Compound & Space group & System & Theory & Remark & Result & experimental value \\
\hline
MgZn$_3$Ge$_4$Te$_{12}$ & Pm, No. 6 & - & DFT (PBE) & doubtful: it includes the strain energy of another functional's geometry & MgGeTe$_3$–ZnGeTe$_3$ mixing energy (Pm endmembers as reference) 1.185 meV/atom & - \\
Ti3VWSi3 & P6322 & - & r2SCAN meta-GGA & - & Ti$_3$V$_2$Si$_3$–Ti$_3$W$_2$Si$_3$ mixing energy (P63/mcm endmembers as reference) -17.02 meV/atom & - \\
TlGaSeTe & R3m & sheet, 3 layers & r2SCAN+D3(BJ) & - & theoretical energy band gap 0.00 eV & - \\
(1 1 0)-oriented PbBi surface & P4/mmm, No. 123 & 12.2-Å-thick slab & DFT (PBEsol) & - & mean NN distance 3.370 Å; separation of the film's two opposite outermost atomic planes 9.706 Å; closest atom–atom distance 3.288 Å & - \\
LiZrSiP & P4/nmm, No. 129 & Cd incorporated on the Li sublattice, on 1 of 8 sublattice sites & DFT-LDA & - & substitution energy 1.49 eV & - \\
MgO & Fm-3m & Cu substituting for Mg, 1 in 16 & LDA (VWN) & - & theoretical maximum gap around the Fermi energy 3.095 eV; theoretical E$_{gap}$ (HOMO-LUMO) 0.000 eV & undoped MgO (Fm-3m): band gap 7.7 eV (approximate) \\
(1 0 0)-oriented VMoPt$_4$ surface & C2/m, No. 12 & 8.4-Å-thick slab & DFT (PBE) & - & vacuum work function 5.30 eV & - \\
(1 1 0)-oriented K$_2$RbCl$_3$ surface & I4/mmm, No. 139 & 9.5-Å-thick slab & HSE06@PBE & - & theoretical energy band gap 6.15 eV & - \\